At the TASK level, a Si vacancy with N in place of C beside it near the interface of nitrided SiO2 on the polar faces of 4H-SiC (3.2 Å into the 4H-SiC from interface 1, the Si face, (0001), of 4H-SiC against nitrided SiO2) (remark: one site in one model; one charge is only metastable; includes a wider rearrangement of the stack; a broken-symmetry spin state; the same calculation in HSE06 missed its lab check) shows a transition level above valence band of 4H-SiC (+1/0) of -0.01 eV.